DFT results

crystal & space group & functional & remark & energy of formation [eV per atom] \\
\hline
orthorhombic InAl2Bi3 & Imm2 & r2SCAN & - & -0.03 \\
orthorhombic ZrIrPtAu & Pmmm & HSE06 & - & -0.81 \\
Sr4BiTeSBr & I-4m2 & PBEsol & - & -1.66 \\
hexagonal LaIrZn & P-6m2 & r2SCAN & - & -0.61 \\
InAlPAs & R3m & PBEsol & - & -0.33 \\
SiC2P4 & Pn-3m & PET-MAD-S 1.6 (machine-learned potential) & - & 1.43 \\
monoclinic Ge6Se2Te3S & C2 & r2SCAN & - & -0.08 \\
cubic Pd7Sb & Fm-3m & rev-vdW-DF2 & doubtful: it includes the strain energy of another functional's geometry & -0.13 \\
cubic Mg2PtAg & Fm-3m & PBEsol & - & -0.55 \\
Ca4SnN4 & P-1 & PET-OMat-S (machine-learned potential) & - & -0.78 \\
hexagonal AlIn2P3 & P6_322 & PBEsol & - & -0.05 \\
tetragonal Hf2NbRu2Cu & P4mm & PBEsol & - & -0.41 \\